DFT results

| formula | symmetry | theory | result | experiment |
|---|---|---|---|---|
| Al₂S₃ | P3m1, no. 156 | r2SCAN | E_f -1.23 eV atom⁻¹ | Al2S3 (P61): formation enthalpy -172.9 kcal/mol (298 K, combustion microbomb calorimetry) |
| HfMo₄Ge₃ | Ima2, no. 46 | PBE | magnetization M 0.00 μB/atom | - |